DFT results

formula & symmetry & functional & magnetic moment [μB/atom] \\
\hline
Zn$_{15}$Ti$_{16}$RuO$_{48}$ & R3, no. 146 & r²SCANh & 0.00 \\